1. Cd$_3$PbS$_2$Se$_2$ in R3m, rhombohedral: BLYP electron effective mass 0.22 electron masses
2. SrBa$_3$Ge$_2$O$_6$ in P$\bar{3}$m1, trigonal: DFT-r2SCAN electron effective mass 0.77 electron masses
3. BaCF in C2/m, monoclinic: N12 electron effective mass 0.95 electron masses
4. AgLiSc$_2$S$_4$ in Ima2, orthorhombic: DFT-r2SCAN electron effective mass 0.71 electron masses
5. H4PbPCl3 in R3, no. 146: DFT-PBEsol electron effective mass 0.34 electron masses
6. BaAlGeH in P3m1: DFT-PBEsol electron effective mass 0.25 electron masses
7. C$_6$H$_4$ClNO$_2$ in P$\bar{1}$, triclinic, under an applied pressure of 1.5 GPa: r²SCAN+D3(BJ)-ATM electron effective mass 1.28 electron masses
8. Hg$_3$PbTe$_4$ in I$\bar{4}$2m, tetragonal: DFT-HSE06 (remark: doubtful) electron effective mass 0.20 electron masses
9. BiNbO$_4$ (bismuth niobate) in I4$_1$/a, tetragonal: DFT-HSE06 electron effective mass 0.95 electron masses
10. monoclinic benzene (C$_6$H$_6$): rVV10 electron effective mass 1.41 electron masses
11. SiGe5 in P21/m: TM electron effective mass 0.11 electron masses
12. MgCd$_4$Se$_5$ in I$\bar{4}$, tetragonal: DFT-PBEsol electron effective mass 0.09 electron masses